Simulation summary

K$_2$Pb$_2$S$_2$Se [C2/m] was studied in r2SCAN+rVV10, where its formation energy relative to the convex hull equals 120 meV per atom, its cohesive energy equals 3.29 eV per atom, its density equals 4.69 g cm⁻³ and its formation energy per atom including spin-orbit coupling equals -0.821 eV per atom.
Hf$_2$NiW [P4/mmm] was studied in r2SCAN, where its ħω_p equals 5.07 eV, its Fermi velocity v$_F$ (rms) equals 4.66 ×10⁵ m/s, its product of resistivity and mean free path equals 9.39 ×10⁻¹⁶ Ω m², its min. plasma freq. equals 4.26 eV, its ω$_p$,max equals 5.43 eV and its resistivity × MFP along the best axis equals 8.03 ×10⁻¹⁶ Ω m².
Within r2SCAN, Co$_2$Si$_7$Y$_3$ [Amm2] is found to have a small-sphere absorption in water over the 400–700 nm range of 12 μm²/μm³ and a small-sphere absorption in water over the 700–1350 nm range of 5.6 μm²/μm³.
Within r2SCAN+rVV10, Br$_2$CdCl$_6$Na$_6$ [Fm$\bar{3}$m] is found to have an electron effective mass of 0.50 m0.
MnTe$_3$Zr [P2$_1$/m] was studied in r2SCAN+rVV10, where its mean net atomic charge of Mn from Bader analysis equals 0.99 e, its mean net atomic charge of Zr from Bader analysis equals 1.71 e and its mean net atomic charge of Te from Bader analysis equals -0.90 e.
SeSnTi [P4/nmm] was studied in r2SCAN, where its mean imaginary part of the interband dielectric function from 800 to 2500 nm equals 15.
Within r2SCAN, Mn$_2$NiPt$_6$ [Fmmm] is found to have a size of the spin moment per manganese atom with spin-orbit interaction included of 3.87 Bohr magnetons and a size of the spin moment per nickel atom with spin-orbit interaction included of 0.98 Bohr magnetons.
Rb$_2$SrTe$_4$U [P2/m] was studied in r2SCAN+rVV10 shifted to the HSE06 gap, where its calculated absorption onset relative to the band gap equals 0.54 eV, its energy at which direct absorption first reaches 10 per micrometre equals 2.70 eV, its direct absorption coefficient at 589 nm equals 1.1 per μm and its η$_{max}$ of an ideal 0.5 μm thick solar cell (direct transitions only) equals 12.9 %.
Within r2SCAN, Ba2CaPd4Sn3 [P-4m2] is found to have a CIELAB lightness L* of 73, an a* (CIELAB colour) of 11, a color parameter b* of 8 and a metric chroma C*$_{ab}$ of 13.
O$_{14}$P$_2$Sr$_2$Te$_2$Zn$_3$ [P2$_1$/c] was studied in r2SCAN, where its ΔE(VB1–VB2) equals 0.00 eV.
Within r2SCAN, Cu$_2$PtTi [P2$_1$/m] is found to have a titanium 3d occupation number per atom of 2.9, a mean energy of the filled titanium 3d states measured from the Fermi level of -2.56 eV, a platinum 5d occupation number per atom of 9.0, a mean energy of the filled platinum 5d states measured from the Fermi level of -4.18 eV, a copper 3d occupation number per atom of 9.7 and a mean energy of the filled copper 3d states measured from the Fermi level of -3.29 eV.
Within r2SCAN+rVV10, ClCu$_3$I$_2$ [Imm2] is found to have an electron DOS effective mass of 0.21 m0, a CB effective density of states at 300 K of 2.5e+18 per cm³, an energy distance from the lowest conduction band to the next of 2.22 eV, an effective mass of holes of 0.99 m0, an effective hole mass for density of states calculations of 1.4 m0 and an effective density of states in the valence band at 300 K of 4.2e+19 per cm³.
AlAsCuO [P4/nmm] was studied in r2SCAN (remark: elastically unstable), where its density equals 5.57 g cm⁻³.
Ni3S4 [Fd-3m] was studied in HSE06, where its size of the largest magnetic moment inside any nickel atomic sphere equals 1.31 Bohr magnetons and its size of the largest magnetic moment inside any sulfur atomic sphere equals 0.13 Bohr magnetons.
Within r2SCAN+rVV10, C8H20Br2CoO6 [P-1] is found to have a nearest-neighbour bond length d(H–O) of 0.98 angstrom, a nearest-neighbour bond length d(H–C) of 1.09 angstrom, a nearest-neighbour bond length d(C–O) of 1.43 angstrom, a nearest-neighbour bond length d(Co–O) of 2.05 angstrom and a nearest-neighbour bond length d(H–Br) of 2.28 angstrom.
Within r2SCAN+rVV10, BiSiTe$_3$ [R$\bar{3}$] is found to have an electron DOS effective mass of 0.19 m0, a CB effective density of states at 300 K of 2e+18 per cm³, an energy distance from the lowest conduction band to the next of 0.52 eV, an effective mass of holes of 0.61 m0, an effective hole mass for density of states calculations of 0.87 m0 and an effective density of states in the valence band at 300 K of 2e+19 per cm³.